Calculated properties

Crystal; Symmetry; Case; Functional; Remark; Result
amorphous In-Zn oxide (In:Zn = 1:2); -; O atom (neighbours Zn at 1.90 Å (which has 4 O), Zn at 1.94 Å (4 O), Zn at 1.98 Å (4 O), Zn at 1.98 Å (4 O)), defect-free, quenched sample 5, 1 eV broadening, energy scale calibrated to ZnO's measured peak; r2SCAN with a full core hole; "not checked against measurements; a learned potential made the glass"; O K-edge XANES peak cross-section (only peak) 1.30 Mb
cobalt silicide (CoSi2); Fm-3m; Cr impurity, chemical potentials bounded by the elemental phases or spontaneous vacancy formation, competing compounds not considered; PBEsol on r2SCAN geometries; "the same calculation in r2SCAN missed its lab check; this route is in doubt"; "equilibrium activation energy Q for diffusion via Co vacancies in the Co-rich limit, measured from its lowest-energy site 6.72 eV; equilibrium activation energy Q for diffusion via Co vacancies in the Si-rich limit, measured from its lowest-energy site 3.25 eV"
gaseous Ru(MeCp)(NH2); -; name: amido(methylcyclopentadienyl)ruthenium; G0W0@ωB97X-D3(BJ)//ωB97X-D3(BJ); not checked against measurements; "binding energy of the occupied level numbered 1 from the HOMO, degenerate sets counted once 7.0 eV; binding energy of the occupied level numbered 2 from the HOMO, degenerate sets counted once 7.3 eV; binding energy of the occupied level numbered 3 from the HOMO, degenerate sets counted once 7.5 eV; binding energy of the occupied level numbered 4 from the HOMO, degenerate sets counted once 8.9 eV; binding energy of the occupied level numbered 5 from the HOMO, degenerate sets counted once 9.3 eV; binding energy of the occupied level numbered 6 from the HOMO, degenerate sets counted once 10.1 eV"
rock-salt GaN co-doped with 4.17 at.% Be and 4.17 at.% Ti (cation basis); -; 0 GPa, Ga44Be2Ti2N48 quasirandom supercell, single configuration; r2SCAN+rVV10; -; "effective coordination number (ECN) of N 5.7; mean interatomic distance from N to its bonded neighbors 2.081 Å"
(-111) facet of HfF4; -; cell area 1.78 nm²; HSE06-D3(BJ)//r2SCAN+rVV10; -; "E_HOMO of the slab (vs. vacuum level) -11.70 eV; LUMO energy of the slab with respect to the vacuum level -4.09 eV"
bixbyite In2O3; -; point defect Tc_In, charge +3, spin 1/2, on the In site with 6 O at a mean 2.19 Å, about C2 symmetry, nucleus: In with 6 O at 2.10 to 2.39 Å, 3.92 Å from the atom with the most spin, mean of 2 alike; HSE06; the isotropic part lacks core polarization; "A(¹¹⁵In) principal value (smallest in magnitude) 10.2 MHz; indium-115 hyperfine tensor eigenvalue with the second-largest absolute value 10.3 MHz; largest-magnitude principal value of the ¹¹⁵In hyperfine tensor 12.3 MHz"
Ge dangling bond (backed by two Ge and one Si) with added Cl near the interface of SiO2 on relaxed Si0.25Ge0.75(001); -; distance from interface 2 into the Si0.25Ge0.75: 0.5 Å; HSE06; "one site in one model; the site was built around H, so may be tight; a lower structure may be missing; not checked against measurements"; "energy required to remove the Cl atom to a free neutral atom at fixed defect charge 0 3.27 eV; Cl BE w.r.t. isolated atom (Fermi level at Si0.25Ge0.75 VB maximum, positive = bound) 3.27 eV; energy cost of removing the bound Cl as a free atom with E_F at mid-gap of Si0.25Ge0.75 2.87 eV; binding energy relative to an isolated Cl atom with the Fermi level at the conduction band minimum of Si0.25Ge0.75 (positive = bound) 2.45 eV"
amorphous Ga-Zn oxide (Ga:Zn = 1:5); -; O atom (bonded to 1 Ga and 2 Zn at 1.80 to 1.98 Å), defect-free, quenched sample 3; LAK on r2SCAN geometries; "such values missed their lab check; a learned potential made the glass"; ¹⁷O quadrupolar coupling constant C_Q 4.44 MHz
gas-phase dissociation Cu(acac)(PMe3) → Cu(PMe3) + acac; -; acac: acetylacetonato; PBE0-D3(BJ)//ωB97X-D3(BJ); not checked against measurements; 0 K bond dissociation energy 4.24 eV
La/Ta co-doped orthorhombic Pbcn HfO2 with 6.25% La and 6.25% Ta on the cation sites; -; in-plane lattice fixed to the polar phase's (001) plane at -2% biaxial strain, most stable orientation of this phase, one Hf28La2Ta2O64 special quasirandom structure; PBEsol; not checked against measurements; energy relative to the polar o-phase (Pca2_1) film 13.2 meV per formula unit
vapor-phase conversion of RhF6 and Ga(CH3)3 into Rh(CH3)F5 and Ga(CH3)2F by exchange of ligands; -; -; ωB97X-D3(BJ); -; "length of the newly formed Ga–F bond in the second product 1.78 Å; Mayer bond order of the new Ga-F bond in the second product 0.93; Hirshfeld charge on Ga in the second product 0.59 e"
β-Si3N4(10-10) surface without terminating groups; -; etch step HF(g) → F (on 1 Si) + H (on 1 N), with the surface's N-Si parted (HF splitting its H-F bond, starting over Si and N), in-plane cell area of 1.32 nm²; HSE06-D3(BJ)//r2SCAN+rVV10; not checked against measurements; "adsorption energy ΔE_ads of the unreacted species (more negative = more strongly bound) -0.63 eV; energy change on forming the product from the separated reactants -2.62 eV"
an O vacancy with added H near the interface of Al2O3 on As-terminated In0.5Ga0.5As(001); -; 2.8 Å into the amorphous Al2O3 from interface 1, the upper As-terminated (001) face of In0.5Ga0.5As against Al2O3; HISS; "one site in one model; shallow levels aren't counted"; defect charge q stable over the whole In0.5Ga0.5As bandgap 1 e
diamond cubic Si; Fd-3m; Au on Si's site next to interstitial Li, charge -1, spin 1/2, about C1 symmetry, nucleus: Si with 4 Si at 2.33 to 2.36 Å, 5.92 Å from the atom with the most spin; r2SCAN on HSE06 geometries; -; net spin within the atom's Voronoi cell 0.028 electrons
one N2 molecule on free-standing monolayer h-BN with a divacancy; -; -; HSE06-D3(BJ) on r2SCAN+rVV10 geometries; "r2SCAN+rVV10 missed its lab check on the few such cases measured; the molecule can also react with the sheet"; physisorption energy (negative if bound) -0.114 eV
hydroxylated rutile SnO2(110) with 4.7 terminal OH and 4.7 bridging OH per nm²; -; "reaction O-H* + InMe2(dmp) → O-InMe(dmp)* + CH4 (first ligand exchange; dmp = 3-dimethylaminopropyl), surface supercell of 1.29 nm²"; r2SCAN+rVV10; "other bonds change too; sensitive to the slab's thickness"; length of the newly formed In-O bond in the product 2.18 Å
amorphous ternary oxide containing gallium and zinc in a mole ratio of 5 to 1; -; "O atom (bonded to 2 Ga and 1 Zn; 3.98 Å from the defect) at interstitial H (charge -1; as a hydroxyl; nearest metals Ga at 2.3 Å, Ga at 2.4 Å, Ga at 2.6 Å, Zn at 2.7 Å and Ga at 3.1 Å)"; r2SCAN; "such values missed their lab check; a learned potential made the glass; metals trap two of the electrons"; "¹⁷O quadrupolar coupling constant C_Q 5.41 MHz; EFG asymmetry parameter η 0.41"
Mg3CdTe4; P-43m; Ir on Cd's site, an ordered alloy, in the growth that favours it most, with chemical potentials relative to the elements of 0 eV for Ir and -0.52 eV for Cd; r2SCAN+rVV10 with HSE06 band edges; "an unsure finite-size correction; not checked against measurements"; formation energy (charge -3, Fermi level at VBM) 10.93 eV
amorphous In-Ga-Zn oxide (In:Ga:Zn = 4:1:1); -; "O atom (bonded to 2 In and 1 Ga; 2.92 Å from the defect) at an O vacancy with one H 4.1 Å away (charge -1; as H on metal; the missing O was bonded to 3 In and 1 Ga; the metals nearest to the vacant site are In at 1.6 Å, In at 1.7 Å, In at 2.5 Å, In at 3.3 Å and In at 3.4 Å)"; r2SCAN; "not checked against measurements; a learned potential made the glass; it may ionize in a larger cell; metals trap two of the electrons, and in HSE06 such forms are almost never as stable as charge +1; without the cell's charged background, about 0.2 eV higher per unit of positive charge; with the core hole its sign may differ"; "initial-state O 1s core-level shift (CLS) from the mean O binding energy in the defect-free film 0.20 eV; O 1s binding energy shift in the initial-state approximation, relative to the same atom without the defect 0.10 eV"
Ru2Al3; I4/mmm; Al migration by the vacancy mechanism, self-diffusion; RPBE on r2SCAN geometries; "not checked against measurements; an upper bound; activation energies built on it missed their lab check"; "migration energy in the (001) plane 0.77 eV; E_m (3D), upper bound 3.10 eV"
step RuCl2(CO)3* + Al* → RuCl(CO)3* + AlCl* on Al-terminated RuAl(100) at a pre-existing Al coverage of 14.9 per nm²; -; A = 1.61 nm²; r2SCAN+rVV10//rev-vdW-DF2; "the same calculation in rev-vdW-DF2 missed its lab check on clean surfaces' barriers; the surface itself rearranges; the layer is metastable; no saddle was found on the path; the clean surface's cell may differ in width"; highest energy along the proposed pathway minus the clean-surface value, both relative to the gas phase -0.69 eV
bare NiSi(010), in the setting Pnma, whose b is the shortest axis; -; "C atom (bonded to 3 H and C; one of 6 alike) of intact adsorbed W(NtBu)2(NMe2)2, coverage 0.44 per nm²"; r2SCAN on r2SCAN+rVV10 geometries; "the thin slab distorts; the surface is metastable, as it has a lower form; partly dissociated, with a bond stretched by over 18%; a charge-transfer final state, so the main line may lie higher"; "Bader charge on core-ionised C, counting the hole's positive charge -1.09 e; adsorbate's uptake of Bader electrons in response to core ionisation (overstates the charge transfer) 0.54"
Mo(N(CH3)2)4 adsorbed on Si-terminated tetragonal MoSi2(112); -; -; optB88-vdW//rev-vdW-DF2; "the same calculation in rev-vdW-DF2 missed its lab check; some starts fell apart, so it may be short-lived"; "adsorption energy E_ads (negative = bound) -3.19 eV; formation energy referenced to solid Mo and gas-phase CH4, NH3 and H2 5.64 eV"
single Cl atom adsorbed on Pt(100); -; -; r2SCAN+rVV10; -; "shortest distance to an Pt atom at the most stable adsorption site 2.34 Å; elevation above the unadsorbed surface's outermost atom at the energetically lowest site 1.90 Å; net atomic charge from Bader analysis at the most stable site -0.31 e; unsigned Hirshfeld spin moment of the adatom in its ground-state adsorption site 0.00 μB"